We ran HSE06 on As hopping along Si⁰-Si²⁺-O at a Si(001)/SiO2 interface, model A (entry 8: Si-Si 2.39 Å, Si-O-Si 136°) and found that its ΔE of the hop is 1.60 eV.